With PBE0@PBE, we obtain for the (0 1 0) face of orthorhombic MgGeN$_{2}$ (10.0 Å film) an electron affinity of 2.62 eV.